strontium tin oxide (space group P21/m), V_Sr (q = 0) center, simulation box of 30 atoms by DD-r2SCANH (remark: doubtful) → computed max. energy gap near EF 2.794 eV [experiment: SrSnO3 (Pnma): optical gap 3.88 eV (298 K, direct allowed, undoped sample, UV-visible absorption)]
CdZn6S7 (space group R3m), Hg substituting for Zn (site 2 of 6), 1 in 18 by HSE06 hybrid DFT → computed max. energy gap near EF 2.634 eV, computed HOMO-LUMO gap 2.634 eV